Calculated properties

optB88-vdW predicts that YHf$_2$N$_3$ [I4/mmm, No. 139] has a minimum optical phonon frequency ω$_{min}$ at the Γ point (imaginary modes negative) of 127.4 cm^-1.

HSE06 gives SnGe$_7$ [P-4m2, No. 115] a minimum optical phonon frequency ω$_{min}$ at the Γ point (imaginary modes negative) of 58.65 cm^-1.

mBEEF predicts that K$_2$CaSnO$_4$ [P2/m, No. 10] has a CBM effective mass of 0.39 mₑ.

SOGGA predicts that Ta$_3$Co [P4/mmm, No. 123] has a minimum optical phonon frequency ω$_{min}$ at the Γ point (imaginary modes negative) of 105.1 cm^-1.

SCAN+rVV10 gives Y$_2$AlSi$_2$ [Immm, No. 71] (+1% (001) biaxial strain) a calculated band-gap energy of 0.00 eV.

HSE06 gives FeCoPt$_2$ [P4/mmm, No. 123] an average DOS within approximately ±0.4 eV of the Fermi level of 0.321 states/eV per atom, a spin polarization ratio near the Fermi energy of -35.32 % and a largest on-site spin moment of 3.650 Bohr magnetons.

HSE06+D3(BJ) gives Ca$_3$Sb$_2$S$_4$Te$_2$ [R-3m, No. 166] (-1.5% (0001) biaxial strain) (remark: without LO-TO splitting) a highest Γ-point phonon frequency of 342 cm^-1.

mBEEF predicts that CdMn$_2$SnO$_6$ [R3, No. 146] (using the ZnMn$_2$SnO$_6$ cell parameters) has a largest on-site spin moment of 4.282 Bohr magnetons.

PBEsol predicts that TiMo$_4$ [R-3m, No. 166] (using the CrMo$_4$ cell parameters) has an average DOS within approximately ±0.2 eV of the Fermi level of 0.531 states/eV per atom.

PBEsol predicts that tantalum hemicarbide [P-31m, No. 162] has a minimum optical phonon frequency ω$_{min}$ at the Γ point (imaginary modes negative) of 115.2 cm^-1.

PET-MAD-S 1.6 (machine-learned potential) predicts that Ca$_2$HfZrSbP$_3$ [Pm, No. 6] (remark: without LO-TO splitting) has a highest Γ-point phonon frequency of 312 cm^-1.

MACE-MPA-0 (machine-learned potential) gives Cu$_2$ZnSiS$_2$Se$_2$ [Fmm2, No. 42] (-1% (001) biaxial strain) an E$_{strain}$ of 0.958 meV atom⁻¹ and a ⟨σ$_∥$⟩ (tension positive) of -0.770 GPa.

WC gives LaAgO [P4/nmm, No. 129] (remark: without LO-TO splitting) a highest Γ-point phonon frequency of 460 cm^-1.

r2SCAN gives Rb4HIBr2 [P2/m] a minimum optical phonon frequency ω$_{min}$ at the Γ point (imaginary modes negative) of 22.00 cm^-1, an average ε$_∞$ of 2.510 and an isotropically averaged refractive index n(λ → ∞) of 1.584.

PBEsol predicts that CaSn$_2$S$_3$ [I4/mmm, No. 139] has an average volume per atom of 23.4 A^3/atom.

r2SCAN predicts that Nb$_4$AgPd [Cmmm, No. 65] has an average DOS within approximately ±0.4 eV of the Fermi level of 0.651 states/eV per atom, a maximum zone-centre vibrational frequency of the computational cell of 243.6 cm^-1 and a ΔE$_{mix}$ vs. Fmmm Nb$_2$Pd and Fmmm Nb$_2$Ag of -2.056 meV atom⁻¹.